DFT results

* C2 Co1 U1 (P4/nmm): r2SCAN enthalpy of formation -0.17 eV atom⁻¹
* thallium(I) orthovanadate (P63mc): r2SCAN enthalpy of formation -1.60 eV atom⁻¹
* F4 Ir1 O1 (C2221): r²SCAN+rVV10 enthalpy of formation -1.42 eV atom⁻¹
* Fe1 Li2 O3 (Fdd2): r2SCAN enthalpy of formation -1.89 eV atom⁻¹
* Y3IrPd2Tl3 (P-6): r2SCAN enthalpy of formation -0.70 eV atom⁻¹
* Na1 O3 W1 (Im-3): r2SCAN enthalpy of formation -2.29 eV atom⁻¹
* Ba1 Cl1 Sb1 Sr1 (Pnma): r2SCAN enthalpy of formation -1.90 eV atom⁻¹
* U2Pt2Sn (P42/mnm): r2SCAN enthalpy of formation -0.83 eV atom⁻¹
* Mg2 Mn3 Pt5 (P4/m): r2SCAN enthalpy of formation -0.81 eV atom⁻¹
* Hg7 Mn1 O2 (C2/m): r2SCAN enthalpy of formation -0.56 eV atom⁻¹
* LuMnNi3Rh (R3m): r2SCAN enthalpy of formation -0.40 eV atom⁻¹
* Br1 La1 Mo1 O4 (P-1): r2SCAN enthalpy of formation -2.67 eV atom⁻¹